DFT results

RhSnF7 (Imma), (121) surface, slab: large
functional: r2SCAN
E_ads of CO (this calculation's functional): -2.55 eV